Simulation summary

Q: What does PBEsol give for the (100) facet of BaCdAsF (No. 129) (thickness t = 8.8 Å)?
A: The calculated bandgap is 0.96 eV.

Task: estimate the HSE03 result for the (11-20) facet of HgZnSeTe (No. 156) (thickness t = 8.6 Å).
Answer: calculated bandgap 1.70 eV

Task: estimate the r2SCAN result for the (11-20) facet of In2Ga2AlSb5 (No. 160) (thickness t = 4.5 Å).
Answer: calculated bandgap 1.37 eV

Q: What does LDA give for a nanosheet of PtP2SnSe6 (No. 5) (2-layer slab)?
A: The calculated bandgap is 0.76 eV.

Task: estimate the PBEsol result for the (11-20) facet of Cd5SSe2Te2 (No. 160) (thickness t = 4.5 Å).
Answer: calculated bandgap 1.94 eV

Task: estimate the HSE06@PBE result for the (111) surface of cubic SrF2 (Fm-3m) (13.2 Å film).
Answer: calculated bandgap 8.44 eV

Q: What does PBEsol give for the (100) facet of rutile-type IrO2 (thickness t = 11.4 Å)?
A: The calculated bandgap is 0.00 eV.
Measurements on bulk IrO2 (rutile, P42/mnm) find a band gap of 0 eV (metallic, no gap).

Q: What does PBE+D3(BJ) give for a nanosheet of In2Sb2S3Te3 (No. 8) (2-layer slab)?
A: The calculated bandgap is 0.21 eV.